First-principles data

- ordered BaZr₀.₅Ti₀.₅O₃ [Fm3̄m], ε_biax = -1.6% in the (110) plane: SevenNet-l3i5+D3(BJ) (machine-learned potential) energy relative to the unstrained cell 7.369 meV/atom, mean in-plane stress, positive in tension -5.427 GPa
- vanadium(IV) oxide(B), ε_biax = -0.8% in the (001) plane: PET-OMat-S (machine-learned potential) energy relative to the unstrained cell 1.181 meV/atom, mean in-plane stress, positive in tension -2.038 GPa
- KLuS2 [R-3m], -1.5% biaxial strain in the (10-10) plane: PET-OMat-S+D3(BJ) (machine-learned potential) energy relative to the unstrained cell 3.629 meV/atom, mean in-plane stress, positive in tension -1.643 GPa
- ordered Hf₀.₅Zr₀.₅SiO₄ [I4̄], uniaxial strain ∥ [001]: -2%: PET-MAD-S 1.6 (machine-learned potential) energy relative to the unstrained cell 3.496 meV/atom, uniaxial stress, positive in tension -5.876 GPa
- rhombohedral germanium monotelluride, ε_biax = +0.8% in the (112̄0) plane: PBEsol energy relative to the unstrained cell 0.910 meV/atom, mean in-plane stress, positive in tension 0.748 GPa
- LiSbO3 [R-3], -4.5% biaxial strain in the (11-20) plane: PET-OMAD-S+D3(BJ) (machine-learned potential) energy relative to the unstrained cell 24.46 meV/atom, mean in-plane stress, positive in tension -8.595 GPa
- Te₅Se₇ [P1], ε_biax = +1% in the (001) plane: r²SCAN+D3(BJ) energy relative to the unstrained cell 0.742 meV/atom, mean in-plane stress, positive in tension 0.412 GPa
- ordered WSe₀.₂₅S₁.₇₅ [R3m], ε_biax = +0.5% in the (0001) plane: GFN1-xTB (tight binding) energy relative to the unstrained cell 0.616 meV/atom, mean in-plane stress, positive in tension 1.142 GPa
- ordered PtNiGe₀.₅Si₁.₅ [Pm], under uniaxial strain of +1.5% in the [100] direction, other dimensions fixed: PET-OMat-S (machine-learned potential) energy relative to the unstrained cell 2.192 meV/atom, uniaxial stress, positive in tension 3.265 GPa
- beta-Si3N4 [P63/m], +3.6% uniaxial strain along [11-20], other dimensions held: GFN1-xTB (tight binding) energy relative to the unstrained cell 14.31 meV/atom, uniaxial stress, positive in tension 11.07 GPa
- barium calcium tungsten oxide [I4/m], ε_biax = -3% in the (110) plane: r²SCAN energy relative to the unstrained cell 25.70 meV/atom, mean in-plane stress, positive in tension -9.512 GPa
- Au₂In₃Sb [R3m], ε_biax = -1.5% in the (0001) plane: PBE (remark: doubtful) energy relative to the unstrained cell 2.064 meV/atom
- Sn4S3Se5 [Cm], +1% biaxial strain in the (100) plane: LDA energy relative to the unstrained cell 1.787 meV/atom, mean in-plane stress, positive in tension 1.200 GPa
- Ca₂ScVO₆ [I4/m], ε_biax = +2% in the (001) plane: SevenNet-0 (machine-learned potential) energy relative to the unstrained cell 6.668 meV/atom, mean in-plane stress, positive in tension 4.385 GPa
- M'-yttrium orthotantalate [P2/c], ε_biax = -1% in the (100) plane: AM05 energy relative to the unstrained cell 2.115 meV/atom, mean in-plane stress, positive in tension -2.840 GPa
- GeSi₂O₆ [C222], ε_biax = -0.75% in the (001) plane: LDA energy relative to the unstrained cell 0.538 meV/atom, mean in-plane stress, positive in tension -0.808 GPa
- MoGeSi [I4mm], +2% equibiaxial strain in (001), other strain components zero: PET-MAD-S 1.6 (machine-learned potential) energy relative to the unstrained cell 15.44 meV/atom, mean in-plane stress, positive in tension 8.515 GPa
- L12 PdCu₃, ε_biax = -1% in the (001) plane: PET-OMat-S (machine-learned potential) energy relative to the unstrained cell 1.254 meV/atom, mean in-plane stress, positive in tension -1.625 GPa
- calcio-olivine (C2S), ε_biax = +2% in the (100) plane: rigid-ion Morse (force field) energy relative to the unstrained cell 5.480 meV/atom, mean in-plane stress, positive in tension 3.128 GPa
- tungstic oxide [P4/nmm], ε_biax = -1.5% in the (110) plane: MACE-MPA-0 (machine-learned potential) energy relative to the unstrained cell 9.794 meV/atom, mean in-plane stress, positive in tension -7.659 GPa
- Cd₆S₃Se₂Te [P31m], uniaxial strain ∥ [11̄00]: -1.5%: LDA energy relative to the unstrained cell 0.917 meV/atom, uniaxial stress, positive in tension -0.730 GPa
- low cristobalite (silicon dioxide), sheared by +4.5% between the [001] and [100] axes: PET-MAD-S 1.6 (machine-learned potential) energy relative to the unstrained cell 6.376 meV/atom, shear stress 3.131 GPa
- Ca3AsSb [Pmm2], +1% biaxial strain in the (001) plane: PET-OMAD-S (machine-learned potential) energy relative to the unstrained cell 1.382 meV/atom, mean in-plane stress, positive in tension 0.622 GPa
- cerium tritelluride, 2D sheet, biaxial strain ε∥ = -2%: SevenNet-l3i5 (machine-learned potential) energy relative to the unstrained cell 10.47 meV/atom, mean in-plane stress, positive in tension -3.586 N/m
- bismuth monotelluride [P3̄m1], ε_biax = -1.6% in the (0001) plane: GFN1-xTB (tight binding) energy relative to the unstrained cell 2.496 meV/atom, mean in-plane stress, positive in tension -0.808 GPa
- HfMoN₂ [P6̄m2], sheared by +1.5% between the [112̄0] and [0001] axes: MACE-MPA-0 (machine-learned potential) energy relative to the unstrained cell 0.794 meV/atom, shear stress 1.534 GPa
- Ge2Sb2Se2Te3 [Cm], +1.5% biaxial strain in the (100) plane, other dimensions held: r²SCAN energy relative to the unstrained cell 5.976 meV/atom, mean in-plane stress, positive in tension 1.478 GPa
- ordered Mg₀.₇₅Zn₀.₂₅O [Cmmm], uniaxial strain ∥ [100]: +1.5%: MACE-MPA-0 (machine-learned potential) energy relative to the unstrained cell 1.608 meV/atom, uniaxial stress, positive in tension 3.465 GPa
- ordered HgSe₀.₅S₀.₅ [P4̄m2], -3.6% equibiaxial strain in (100), other strain components zero: LDA energy relative to the unstrained cell 31.55 meV/atom, mean in-plane stress, positive in tension -5.651 GPa
- Cu₂CdSnO₄ [P3̄m1], ε_biax = +0.8% in the (112̄0) plane: MACE-MPA-0 (machine-learned potential) energy relative to the unstrained cell 1.123 meV/atom, mean in-plane stress, positive in tension 1.489 GPa
- ordered In₀.₅Ga₀.₅N [P3m1], ε_biax = +1.5% in the (101̄0) plane: PBE energy relative to the unstrained cell 5.040 meV/atom, mean in-plane stress, positive in tension 3.940 GPa
- ordered In₀.₈₇₅Ga₀.₁₂₅Te₀.₁₂₅Se₀.₈₇₅ [P3m1], sheared by +5.4% between the [112̄0] and [0001] axes: PET-MAD-S 1.6+D3(BJ) (machine-learned potential) energy relative to the unstrained cell 2.187 meV/atom, shear stress 0.426 GPa